Crystal, Space group, Case, Functional, Result
monoclinic Ge₈Se₃Te₅, Cm, (001) plane strained biaxially by +1.5%, r²SCAN, E_strained − E_unstrained 1.752 meV/atom; half-trace of the in-plane stress tensor (compression negative) 0.759 GPa
tetragonal Mn₆SnGeC₂, P4/mmm, (001) plane strained biaxially by -1.5%, PBEsol, V/N 10.7 Å³ per atom
trigonal CuBiO₂, P3m1, P = 4 GPa, GW (G₀W₀@PBE), calculated direct band gap 1.550 eV
monoclinic BeCd₂ZnSe₄, Pm, -, PBE, formation energy from the elements -0.61 eV per atom